According to r2SCAN, a Ti/ZrO₂ gate stack (remark: a learned potential made the glass) has a work function of the metal surface exposed by separating the interface of 3.74 eV and an unrelaxed W_ad of 4.97 J/m^2.
At the r2SCAN level, a Pd₃Ta/HfO₂ gate stack (remark: a learned potential made the glass) shows a work function of the metal surface exposed by separating the interface of 4.49 eV and an unrelaxed W_ad of 1.39 J/m^2.
At the r2SCAN level, a PbTa/Al₂O₃ gate stack (remark: a learned potential made the glass) shows a work function of the metal surface exposed by separating the interface of 4.16 eV and an unrelaxed W_ad of 0.232 J/m^2.
At the r2SCAN level, Nb3Pt on amorphous ZrO2 (remark: a learned potential made the glass) shows a work function of the metal surface exposed by separating the interface of 3.99 eV and an unrelaxed W_ad of 3.26 J/m^2.
According to r2SCAN, a Sb₃Mo/HfSiO₄ gate stack (remark: a learned potential made the glass) has a work function of the metal surface exposed by separating the interface of 4.39 eV and an unrelaxed W_ad of 0.167 J/m^2.
According to r2SCAN, HfTa on amorphous Al2O3 (remark: a learned potential made the glass) has a work function of the metal surface exposed by separating the interface of 3.54 eV and an unrelaxed W_ad of 3.71 J/m^2.
According to r2SCAN, a Rh₃Sn/HfO₂ gate stack (remark: a learned potential made the glass) has a work function of the metal surface exposed by separating the interface of 4.48 eV and an unrelaxed W_ad of 0.986 J/m^2.
According to r2SCAN, a Hf₃V/Al₂O₃ gate stack (remark: a learned potential made the glass) has a work function of the metal surface exposed by separating the interface of 3.53 eV and an unrelaxed W_ad of 4.25 J/m^2.
According to r2SCAN, a Ru₃Ba/Al₂O₃ gate stack (remark: a learned potential made the glass) has a work function of the metal surface exposed by separating the interface of 2.24 eV and an unrelaxed W_ad of 1.33 J/m^2.
According to r2SCAN, a Re₃Hf/Al₂O₃ gate stack (remark: a learned potential made the glass) has a work function of the metal surface exposed by separating the interface of 3.64 eV and an unrelaxed W_ad of 3.04 J/m^2.
At the r2SCAN level, TaZn on amorphous Al2O3 (remark: a learned potential made the glass) shows a work function of the metal surface exposed by separating the interface of 4.04 eV and an unrelaxed W_ad of 1.15 J/m^2.
According to r2SCAN, a Ta₃Si/HfO₂ gate stack (remark: a learned potential made the glass) has a work function of the metal surface exposed by separating the interface of 3.97 eV and an unrelaxed W_ad of 2.60 J/m^2.
According to r2SCAN, a Ti₃Mg/ZrO₂ gate stack (remark: a learned potential made the glass) has a work function of the metal surface exposed by separating the interface of 3.55 eV and an unrelaxed W_ad of 3.71 J/m^2.
At the r2SCAN level, a CoZn/ZrO₂ gate stack (remark: a learned potential made the glass) shows a work function of the metal surface exposed by separating the interface of 4.04 eV and an unrelaxed W_ad of 1.06 J/m^2.
According to r2SCAN, a Ni₃Be/ZrO₂ gate stack (remark: a learned potential made the glass) has a work function of the metal surface exposed by separating the interface of 4.40 eV and an unrelaxed W_ad of 2.37 J/m^2.
At the r2SCAN level, PtSi on amorphous Al2O3 (remark: a learned potential made the glass) shows a work function of the metal surface exposed by separating the interface of 4.87 eV and an unrelaxed W_ad of 1.49 J/m^2.
According to r2SCAN, NiPd on amorphous ZrO2 (remark: a learned potential made the glass) has a work function of the metal surface exposed by separating the interface of 4.58 eV and an unrelaxed W_ad of 1.54 J/m^2.
According to r2SCAN, a Cu₃Ga/HfO₂ gate stack (remark: a learned potential made the glass) has a work function of the metal surface exposed by separating the interface of 4.33 eV and an unrelaxed W_ad of 1.00 J/m^2.
At the r2SCAN level, a Fe₃Ta/HfO₂ gate stack (remark: a learned potential made the glass) shows a work function of the metal surface exposed by separating the interface of 4.02 eV and an unrelaxed W_ad of 2.95 J/m^2.
At the r2SCAN level, LuNb on amorphous Al2O3 (remark: a learned potential made the glass) shows a work function of the metal surface exposed by separating the interface of 2.97 eV and an unrelaxed W_ad of 3.79 J/m^2.
According to r2SCAN, an Os/ZrO₂ gate stack (remark: a learned potential made the glass) has a work function of the metal surface exposed by separating the interface of 4.88 eV and an unrelaxed W_ad of 2.54 J/m^2.
According to r2SCAN, Ni3Ca on amorphous ZrO2 (remark: a learned potential made the glass) has a work function of the metal surface exposed by separating the interface of 2.83 eV and an unrelaxed W_ad of 2.66 J/m^2.
According to r2SCAN, a Zr₃Sn/HfSiO₄ gate stack (remark: a learned potential made the glass) has a work function of the metal surface exposed by separating the interface of 3.54 eV and an unrelaxed W_ad of 1.75 J/m^2.
At the r2SCAN level, Tl3Zr on amorphous ZrO2 (remark: a learned potential made the glass) shows a work function of the metal surface exposed by separating the interface of 3.43 eV and an unrelaxed W_ad of 1.14 J/m^2.